Simulation summary

A-type lanthanum sesquioxide, point defect Bi_La, charge +1, spin 1/2, about C3v symmetry
functional: HSE06 hybrid DFT
remark: this charge is never the stable one
total net spin on bismuth atoms: 0.19 electrons
total net spin on lanthanum atoms: 0.00 electrons
total net spin on oxygen atoms: 0.80 electrons

monoclinic zirconium(IV) oxide, point defect Zrᵢ, net spin 0 μB at charge +4 and 1 μB at charge +3
functional: HISS
remark: an unsure charge correction; such values missed their lab check
luminescence band width at 0 K for capture of an electron by the defect with charge +4: 0.55 eV

indium gallium zinc oxide (space group #10), (W_In + Zn_Ga) complex, Ga and Zn ordered in rows, charge 0, spin 1, on the In site with 6 O at a mean 2.19 Å, about Cs symmetry, nucleus: O with 1 W at 2.03 Å, 1 Zn at 2.05 Å and 2 In at 2.19 to 2.24 Å, 2.03 Å from the atom with the most spin, mean of 2 alike
functional: PBEsol on HSE06 geometries
remark: sensitive to the k-mesh
¹⁷O A_iso: -5.45 MHz
anisotropic ¹⁷O hyperfine coupling constant b (A∥ = a + 2b): -2.23 MHz
eQV_zz/h at the ¹⁷O nucleus: 0.44 MHz
∫(ρ↑ − ρ↓) dV over the atom's Voronoi cell: 0.049 electrons

a-InGaZnO (In:Ga:Zn = 1:4:1), O atom (bonded to 1 In, 2 Ga and 1 Zn; 3.52 Å from the defect) at interstitial H (charge +1; as a hydroxyl; nearest metals Ga at 2.4 Å, Ga at 2.4 Å, Ga at 2.8 Å, Zn at 3.0 Å and Ga at 3.1 Å)
functional: r2SCAN meta-GGA
remark: such values missed their lab check; a learned potential made the glass; the sign means little, as η is near 1
¹⁷O C_Q: 4.00 MHz
EFG tensor asymmetry: 0.90

Si–O bond cleavage by aqueous OH⁻ in the low-k organosilicate cluster model Si(CH₃)(OH)₂-OSiH₃, 2 further explicit waters, etchant at 1 mol/L, associative path
functional: DLPNO-CCSD(T)/CBS//B3LYP-D4 plus ωB97M-V/SMD solvation
remark: this method missed its lab check; the change with temperature is unreliable
log10 of the reaction rate per bond in 1/s from the Eyring equation at 80 °C with 1 M etchant: 4.0

Ir(100) with adsorbed cyclo-CH₂CH₂CHCHCH₂CHCHCH
functional: RPBE//rev-vdW-DF2
remark: the same calculation in rev-vdW-DF2 missed its lab check
ΔE_f [CH₄(g)/H₂(g) reference]: 8.41 eV

fluorinated m-ZrO₂(-111) with 18.0 F/nm², reaction Zr* + F* + Hdmae(g) → Zr(dmae)* + HF(g) (dmae = 2-dimethylaminoethoxide) at a top Zr atom (originally bonded to 6 F; already out on the surface, 6.4 Å from its lattice site), in a rebuilt form of the surface, 1.33 nm² cell
functional: RPBE//r2SCAN+rVV10
remark: not checked against measurements; the surface has many rebuilt forms, and lower ones may exist; the surface is metastable, as it has a lower form
reaction energy for uptake of the ligand: 0.91 eV

baddeleyite-type hafnium(IV) oxide, (Nb_Hf + Hᵢ) complex, net spin 0 μB at charge +2 and 1 μB at charge +1, in a metastable form at charge +1
functional: r2SCAN meta-GGA
remark: the pair isn't bound at some charges; the host also self-traps holes; such barriers missed their lab check, and real ones can be far lower
ΔE_b for hole capture, q = +1 (classical, from potential energy curves along the configuration coordinate): 1.44 eV
E_b (Marcus), hole capture, q = +1: 1.34 eV

3C-carborundum (space group #216), point defect Cu_Si, 3C polytype, charge +1, spin 1, about C3v symmetry, nucleus: C with 3 Si at 1.89 Å and 1 Cu at 2.03 Å, 2.03 Å from the atom with the most spin
functional: HSE06 hybrid DFT
isotropic ¹³C hyperfine coupling constant: 1.81 MHz
dipolar ¹³C hyperfine coupling constant T (A∥ = a_iso + 2T): -2.61 MHz
∫(ρ↑ − ρ↓) dV over the atom's Voronoi cell: -0.011 electrons
PAW-sphere p spin population of the atom: -0.005 electrons

a-InGaZnO (In:Ga:Zn = 1:3:2), Ga atom (bonded to 4 O at 1.81 to 1.90 Å), defect-free, quenched sample 6
functional: r2SCAN meta-GGA
remark: such values missed their lab check; a learned potential made the glass
gallium-71 quadrupolar coupling C_Q: 22.7 MHz
EFG tensor asymmetry: 0.43

hydroxylated α-Al2O3(0001), with 15.3 bridging OH per nm², ordered monolayer of the silanetriol C6H3F5O3Si (O-H* + R-Si(OH)3 → O-Si(OH)2R* + H2O, R = pentafluorophenyl), 3.41 molecules per nm², 2 per cell
functional: optB88-vdW on rev-vdW-DF2 geometries
remark: this kind of calculation missed its lab check; such changes were mostly too negative; the silanes aren't cross-linked
coating-induced vacuum level shift without band bending: 1.85 eV

F⁻-induced Sc–N bond scission in the ScN model cluster Sc(OH)F(H₂O)-NHSc(OH)₂(H₂O) in water, 3 further explicit waters, etchant at 1 mol/L, a path on which the metal first binds the new group
functional: ωB97M-V/SMD//B3LYP-D4
remark: this method missed its lab check; the change with temperature is unreliable; the metal has fewer neighbors than in many solids, so may react far more easily than its film; the metal may hold too few waters; ωB97M-V's barriers on metals are below measured ones; forms with a further bridge, which can be much lower, were left out
activation free energy at 80 °C (largest rise from the reactants or any earlier minimum): 46.1 kJ mol⁻¹
log10 of the reaction rate per bond in 1/s from the Eyring equation at 80 °C with 1 M etchant: 6.0